Computed values

Within HSE12s, AlCoTi(001) [Cmcm] (thickness t = 4.0 Å) is found to have a theoretical band-gap energy of 0.00 eV.
ordered Ba0.75Ca0.25Se [Cmmm] was studied in M06, where its theoretical band-gap energy equals 3.50 eV.
In2Te(100) [Cmcm] (thickness t = 6.5 Å) was studied in HSE12s, where its theoretical band-gap energy equals 0.00 eV.
Within PBEsol+D3(BJ), a film, in (11-20) orientation, of ordered InP0.75As0.25 (parent-cubic {110} orientation, thickness of about 10 Å, with replacement of the outermost arsenic by antimony) is found to have a theoretical band-gap energy of 0.92 eV.
GaCuHf4 [P4/mcc] was studied in hybrid DFT (HSE06), where its theoretical band-gap energy equals 0.00 eV.
Ga2Ni4La3(010) [C2/m] (thickness t = 6.3 Å) was studied in vdW-DF2, where its theoretical band-gap energy equals 0.00 eV.
Within DFT (PBEsol), Ir5MoV4(101) [P4/mmm] (thickness t = 5.4 Å) is found to have a theoretical band-gap energy of 0.00 eV.
Within DFT (PBEsol), Cr7Mo6(10-11) [R-3m] (thickness t = 12.3 Å) is found to have a theoretical band-gap energy of 0.00 eV.